{"formula": "Si", "case": "complex formed by Au on a lattice site and Ga on a lattice site, net magnetization 1 μB (q = -1), 0 μB (q = -2)", "xc": "DD-r2SCAN", "remark": "such values missed their lab check", "reorganisation energy λ for q = -1, starting at the q = -2 equilibrium geometry [eV]": 0.14, "Huang-Rhys parameter for charge state -1, from the relaxed geometry of charge state -2": 8.8, "effective mode energy in charge state -1, one-dimensional -1/-2 configuration coordinate [meV]": 15, "reorganisation energy λ for q = -2, starting at the q = -1 equilibrium geometry [eV]": 0.13, "Huang-Rhys parameter for charge state -2, from the relaxed geometry of charge state -1": 8.5, "effective mode energy in charge state -2, one-dimensional -1/-2 configuration coordinate [meV]": 15}
{"formula": "AlN", "case": "complex formed by substitutional Si on the Al site and a N monovacancy, net magnetization 0 μB (q = 0), 1 μB (q = -1)", "xc": "r²SCAN", "remark": "such values missed their lab check", "reorganisation energy λ for q = 0, starting at the q = -1 equilibrium geometry [eV]": 0.79, "Huang-Rhys parameter for charge state 0, from the relaxed geometry of charge state -1": 15, "effective mode energy in charge state 0, one-dimensional 0/-1 configuration coordinate [meV]": 45, "reorganisation energy λ for q = -1, starting at the q = 0 equilibrium geometry [eV]": 0.79, "Huang-Rhys parameter for charge state -1, from the relaxed geometry of charge state 0": 14, "effective mode energy in charge state -1, one-dimensional 0/-1 configuration coordinate [meV]": 47}
{"formula": "monoclinic HfO2", "case": "complex formed by an O monovacancy and an O monovacancy, O sites: CN = 4 to Hf, d_avg = 2.20 Å, and CN = 3 to Hf, d_avg = 2.08 Å, M = 0 μB (q = +2), 1 μB (q = +1), metastable at q = +2", "xc": "r²SCAN", "remark": "the pair isn't bound at some charges; such values missed their lab check", "reorganisation energy λ for q = +2, starting at the q = +1 equilibrium geometry [eV]": 0.79, "Huang-Rhys parameter for charge state +2, from the relaxed geometry of charge state +1": 26, "effective mode energy in charge state +2, one-dimensional +2/+1 configuration coordinate [meV]": 22, "reorganisation energy λ for q = +1, starting at the q = +2 equilibrium geometry [eV]": 0.78, "Huang-Rhys parameter for charge state +1, from the relaxed geometry of charge state +2": 26, "effective mode energy in charge state +1, one-dimensional +2/+1 configuration coordinate [meV]": 22}
{"formula": "C", "sg": "#227", "case": "complex formed by B on a lattice site and a vacancy, net magnetization 1 μB (q = 0), 2 μB (q = -1)", "xc": "r²SCAN", "remark": "such values missed their lab check", "reorganisation energy λ for q = 0, starting at the q = -1 equilibrium geometry [eV]": 0.14, "Huang-Rhys parameter for charge state 0, from the relaxed geometry of charge state -1": 2.0, "effective mode energy in charge state 0, one-dimensional 0/-1 configuration coordinate [meV]": 69, "reorganisation energy λ for q = -1, starting at the q = 0 equilibrium geometry [eV]": 0.14, "Huang-Rhys parameter for charge state -1, from the relaxed geometry of charge state 0": 2.0, "effective mode energy in charge state -1, one-dimensional 0/-1 configuration coordinate [meV]": 69}
{"formula": "alpha-quartz SiO2", "sg": "#154", "case": "complex formed by substitutional P on the Si site and interstitial O, spin state with total moment 0 μB for defect charge +1 and 1 μB for defect charge 0, metastable form of the defect at charge 0", "xc": "DD-r2SCAN", "remark": "a lower electronic state was found; such values missed their lab check", "reorganisation energy λ for q = +1, starting at the q = 0 equilibrium geometry [eV]": 4.54, "reorganisation energy λ for q = 0, starting at the q = +1 equilibrium geometry [eV]": 5.75}
{"formula": "zinc-blende InP", "sg": "F-43m", "case": "Re on In's site, net spin 2 μB at charge +2 and 1 μB at charge +1", "xc": "HSE", "remark": "such values missed their lab check", "reorganisation energy λ for q = +2, starting at the q = +1 equilibrium geometry [eV]": 0.11, "Huang-Rhys parameter for charge state +2, from the relaxed geometry of charge state +1": 5.3, "effective mode energy in charge state +2, one-dimensional +2/+1 configuration coordinate [meV]": 17, "reorganisation energy λ for q = +1, starting at the q = +2 equilibrium geometry [eV]": 0.11, "Huang-Rhys parameter for charge state +1, from the relaxed geometry of charge state +2": 5.3, "effective mode energy in charge state +1, one-dimensional +2/+1 configuration coordinate [meV]": 18}
{"formula": "GaAs", "case": "Rh interstitial defect, net magnetization 2 μB (q = +1), 1 μB (q = 0)", "xc": "r²SCAN", "remark": "such values missed their lab check", "reorganisation energy λ for q = +1, starting at the q = 0 equilibrium geometry [eV]": 0.22, "Huang-Rhys parameter for charge state +1, from the relaxed geometry of charge state 0": 20, "effective mode energy in charge state +1, one-dimensional +1/0 configuration coordinate [meV]": 10, "reorganisation energy λ for q = 0, starting at the q = +1 equilibrium geometry [eV]": 0.13, "Huang-Rhys parameter for charge state 0, from the relaxed geometry of charge state +1": 13, "effective mode energy in charge state 0, one-dimensional +1/0 configuration coordinate [meV]": 9}
{"formula": "theta-Al2O3", "sg": "C2/m", "case": "vacancy of Al, on the Al site with 4 O neighbours at a mean 1.77 Å, net spin 2 μB at charge +1 and 3 μB at charge 0", "xc": "HSE", "remark": "the spin is unsure; such values missed their lab check", "reorganisation energy λ for q = +1, starting at the q = 0 equilibrium geometry [eV]": 1.32}
{"formula": "sinoite (Si2N2O)", "case": "substitutional Co on the Si site, net magnetization 6 μB (q = +1), 5 μB (q = 0)", "xc": "HSE", "remark": "from an extrapolated curve; such values missed their lab check", "reorganisation energy λ for q = +1, starting at the q = 0 equilibrium geometry [eV]": 0.61, "Huang-Rhys parameter for charge state +1, from the relaxed geometry of charge state 0": 12}
{"formula": "rutile (TiO2)", "case": "substitutional Fe on the Ti site, net magnetization 3 μB (q = +1), 4 μB (q = 0)", "xc": "DD-r2SCAN", "remark": "one charge is never the lowest (negative U); the spin is unsure; depends on the cell's size; from an extrapolated curve; such values missed their lab check", "reorganisation energy λ for q = +1, starting at the q = 0 equilibrium geometry [eV]": 0.98, "Huang-Rhys parameter for charge state +1, from the relaxed geometry of charge state 0": 31}
{"formula": "4H-SiC", "sg": "P63mc", "case": "interstitial Ru, net spin 0 μB at charge 0 and 1 μB at charge -1", "xc": "DD-r2SCAN", "remark": "one charge is never the lowest (negative U); such values missed their lab check", "reorganisation energy λ for q = 0, starting at the q = -1 equilibrium geometry [eV]": 0.54, "Huang-Rhys parameter for charge state 0, from the relaxed geometry of charge state -1": 17, "effective mode energy in charge state 0, one-dimensional 0/-1 configuration coordinate [meV]": 28, "reorganisation energy λ for q = -1, starting at the q = 0 equilibrium geometry [eV]": 0.81, "Huang-Rhys parameter for charge state -1, from the relaxed geometry of charge state 0": 21, "effective mode energy in charge state -1, one-dimensional 0/-1 configuration coordinate [meV]": 36}
{"formula": "wurtzite ZnO", "sg": "P63mc", "case": "Pt on Zn's site, net spin 0 μB at charge 0 and 1 μB at charge -1, in a metastable form at charge 0", "xc": "HSE", "remark": "such values missed their lab check", "reorganisation energy λ for q = 0, starting at the q = -1 equilibrium geometry [eV]": 0.81, "Huang-Rhys parameter for charge state 0, from the relaxed geometry of charge state -1": 30, "effective mode energy in charge state 0, one-dimensional 0/-1 configuration coordinate [meV]": 23, "effective mode energy in charge state -1, one-dimensional 0/-1 configuration coordinate [meV]": 23, "PL FWHM (0 K, hole capture, initial charge -1) [eV]": 0.37}
{"formula": "ZrSiO4", "sg": "I41/amd", "case": "vacancy of Zr, net spin 1 μB at charge -3 and 0 μB at charge -4", "xc": "r²SCAN", "remark": "one charge is never the lowest (negative U); such values missed their lab check", "reorganisation energy λ for q = -3, starting at the q = -4 equilibrium geometry [eV]": 0.51, "Huang-Rhys parameter for charge state -3, from the relaxed geometry of charge state -4": 9.6, "effective mode energy in charge state -3, one-dimensional -3/-4 configuration coordinate [meV]": 33, "reorganisation energy λ for q = -4, starting at the q = -3 equilibrium geometry [eV]": 0.84, "Huang-Rhys parameter for charge state -4, from the relaxed geometry of charge state -3": 16, "effective mode energy in charge state -4, one-dimensional -3/-4 configuration coordinate [meV]": 42}
{"formula": "GaN", "case": "complex formed by substitutional F on the N site and substitutional S on the N site, spin state with total moment 0 μB for defect charge +3 and 1 μB for defect charge +2, metastable form of the defect at charge +3", "xc": "HSE", "remark": "one charge is never the lowest (negative U); the pair isn't bound at some charges; from an extrapolated curve; such values missed their lab check", "reorganisation energy λ for q = +2, starting at the q = +3 equilibrium geometry [eV]": 1.18}
{"formula": "CuAu-I ordered InGaAs2", "sg": "P-4m2", "case": "Au on Ga's site, net spin 0 μB at charge 0 and 1 μB at charge -1", "xc": "r²SCAN", "remark": "the spin is unsure; such values missed their lab check", "reorganisation energy λ for q = 0, starting at the q = -1 equilibrium geometry [eV]": 0.06, "Huang-Rhys parameter for charge state 0, from the relaxed geometry of charge state -1": 4.5, "effective mode energy in charge state 0, one-dimensional 0/-1 configuration coordinate [meV]": 10, "reorganisation energy λ for q = -1, starting at the q = 0 equilibrium geometry [eV]": 0.06, "Huang-Rhys parameter for charge state -1, from the relaxed geometry of charge state 0": 4.7, "effective mode energy in charge state -1, one-dimensional 0/-1 configuration coordinate [meV]": 11}
{"formula": "wurtzite BeO", "sg": "#186", "case": "substitutional B on the Be site, spin state with total moment 1 μB for defect charge -2 and 0 μB for defect charge -3, metastable form of the defect at charge -2", "xc": "r²SCAN", "remark": "one charge is never the lowest (negative U); such values missed their lab check", "reorganisation energy λ for q = -2, starting at the q = -3 equilibrium geometry [eV]": 2.39, "reorganisation energy λ for q = -3, starting at the q = -2 equilibrium geometry [eV]": 2.48}